crystal  space group  case  method  remark  result
N_O in a-InGaZnO4  -  Fermi level at the conduction band edge, reference states ½N2 and ½O2, oxygen site with original nearest neighbors Ga (1.83 Å) and Zn (1.93, 1.96 Å)  hybrid DFT (HSE06)  a learned potential made the glass; not checked against measurements, and a related check on crystals missed; a single hole may be bound too weakly; one site in one model  formation energy (charge 0) 4.35 eV
V_O near the interface of SiO2 on Si0.75Ge0.25(001), Si0.75Ge0.25 lattice-matched in plane to Si  -  5.7 Å into the amorphous SiO2 from interface 1, total charge 0, reaction: Si-Si + H2O → Si-OH + H-Si  RPBE  one path at one site in one model; not checked against measurements  forward barrier 2.07 eV; reverse barrier 2.88 eV; reaction energy (final less initial state) -0.81 eV
YAG (Y3Al5O12)  Ia-3d  interstitial Mo  DD-RSH-CAM  a lower state may be missing; this method missed its lab check on levels  zero phonon line (electron capture at charge +4) 4.51 eV; relaxation energy (electron capture at charge +4) 1.44 eV; mean phonon energy (electron capture at charge +4) 88 meV; lower bound on the Huang Rhys factor (electron capture at charge +4) 16.3; classical barrier to nonradiative capture (electron capture at charge +4) 1.65 eV; emission peak if radiative (electron capture at charge +4) 3.07 eV
C  Fd-3m  Ge on C's site next to a vacancy of C, net spin 2 μB at charge 0 and 1 μB at charge -1  hybrid DFT (HSE06)  such energies were too low in their lab check  vertical emission energy if radiative (electron capture at charge 0) 3.31 eV; vertical photoionization energy (electron release from charge -1) 3.43 eV; vertical emission energy if radiative (hole capture at charge -1) 1.87 eV; vertical photoionization energy (hole release from charge 0) 1.99 eV
an adatom of Hf on free-standing monolayer 2H-WS2  -  -  hybrid DFT (HSE06)  the same atoms are lower as another defect; such sites, shapes and spins missed their lab check  height of the Hf atom above the sheet's outer atomic plane (charge +1) 1.73 Å; Bader charge of the Hf atom (charge +1) 1.15 e; distance from the Hf atom to its nearest neighbour, S (charge 0) 2.43 Å; height of the Hf atom above the sheet's outer atomic plane (charge 0) 1.65 Å; Bader charge of the Hf atom (charge 0) 1.09 e; net spin moment (charge -1) 1 μB
Mo substituting for one Rh atom in the first layer of the Rh(111) surface  -  -  r2SCAN+rVV10 on rescaled rev-vdW-DF2 geometries  the same calculation in rev-vdW-DF2 missed its lab check on pure metals; the slab may have a lower magnetic state  substitution energy (Mo taken from solid Mo, Rh returned to solid Rh) -0.65 eV; segregation energy (from the like site 4.3 Å deep, negative if this site is favored) 0.38 eV
cluster of 6 Au atoms on the bare monoclinic HfO2(-111) surface  -  most stable configuration found, no reaction with the surface  rev-vdW-DF2  the same calculation in r2SCAN+rVV10 missed its lab check; rests on an intact structure that is metastable against reacting with the surface  binding energy per atom against isolated adatoms (positive if bound) 1.28 eV; energy to detach one atom as an isolated adatom 1.98 eV; energy per atom relative to the bulk metal 0.95 eV; binding energy per atom against free atoms (positive if bound) 2.42 eV; energy to split into adsorbed clusters of 4 and 2 atoms 0.69 eV; energy to split into adsorbed clusters of 3 and 3 atoms 2.19 eV
Cl/Mo(110) with 1.2 Cl atoms nm⁻² adsorbed on the originally clean surface  -  reaction Cl(g) → Cl(surface), A = 0.84 nm² per surface cell  RPBE//r2SCAN+rVV10  r2SCAN+rVV10 missed its lab check  mean reaction energy (from zero up to this coverage) -3.84 eV
cubic CoSi2  Fm-3m  freestanding 0.92 nm thick membrane with (111) surface orientation, made, 9 atomic layers thick, Si surface and Co subsurface layers on each side, 0.77 Å apart before relaxation  PBEsol on rescaled r2SCAN geometries  this method missed its lab check on elements' work functions  work function 5.24 eV
polar orthorhombic (Pca21) Hf0.5Zr0.5O2 with Al on 6.25% of the cation sites, compensating vacancies on 1.56% of the O sites and uncompensated vacancies on 3.12% of the O sites  -  stress-free, one quasi-random Hf15Zr15Al2O61 cell, uniform polarization reversal with oxygen crossing the cation planes, through Pbcm  HSE06 on r2SCAN+rVV10 geometries  not checked against measurements  switching barrier 169.9 meV per formula unit
amorphous Si3N4 with surface densities of 4.3 NH2 and 4.3 NH per nm²  -  reaction N-H* + Ru(tmm)(CO)3 → N-Ru(CO)3(tmm·H)* (Ru(tmm)(CO)3 = tricarbonyl(trimethylenemethane)ruthenium) at a full inhibitor layer of 2,2,6,6-tetramethyl-3,5-heptanedione (enol) (bound by Hthd + NH2* → C11H19O2* + NH3; 1.7 per nm²), less one molecule per cell,, slab cell with a surface area of 1.16 nm²  ωB97M-V//r2SCAN+rVV10  not checked against measurements; its edge-sharing tetrahedra may be unusually reactive; one patch of a glass that a learned potential made; the reference layer relaxed to a lower form; the slab has a lower form  reaction energy (from the separated reactants to the adsorbed products) -0.28 eV
a-HfO2-coated a-InGaZnO4  -  Hf atom (bonded to 4 O at 1.95 to 2.01 Å and 1 F at 2.30 Å; bonded to the added F; 1.4 Å into the amorphous HfO2 from the interface) at an O vacancy with added F (charge +1; 0.8 Å into the amorphous InGaZnO4 from the interface) in a stack  r2SCAN ΔSCF on HSE06 geometries  atoms' shifts narrowly missed their lab check; one small model of the interface; includes a wider rearrangement of the stack; atoms move off their sites; the frozen core made Hf's shifts 21% too large in test molecules  core-level Hf 4f binding-energy shift (relative to the mean line inside the amorphous HfO2 without the defect) 0.39 eV
rhombohedral LiTaO3  R3c  LiNbO3-type, uniaxial tension along [0001], other stress components relaxed  RPBE  the same calculation in r2SCAN missed its lab check; in r2SCAN an instability sets in before the peak  ideal tensile strength (first peak of the true stress) 22.2 GPa
monoclinic ZrO2  P2_1/c  point defect Ru(Zr), most stable configuration of each charge state  DFT (r2SCAN)  not checked against measurements  relaxation volume (charge 0) -2.1 Å³
low-cristobalite SiO2 (101) facet terminated by single silanols at 4.9/nm²  -  surface Si atom (bonded to 4 O; 1.4 Å below the surface's top heavy atom; one of 4 alike)  PBEsol ΔSCF on r2SCAN+rVV10 geometries  its lab check passed, but had no case like this  core-level Si 2p3/2 binding energy (from the vacuum level, calibrated to one measured line) 108.51 eV; core-level Si 2p3/2 binding-energy shift (relative to the substrate's own line) 0.11 eV
CCO* on O-precovered Ru(0001), 13.8 O nm⁻²  -  lateral cell area: 1.02 nm²  RPBE//rev-vdW-DF2  the same calculation in rev-vdW-DF2 missed its lab check on clean surfaces  formation energy (against CH4(g), H2O(g) and H2(g)) 5.13 eV; change in adsorption energy from the clean surface (positive if weaker) 2.01 eV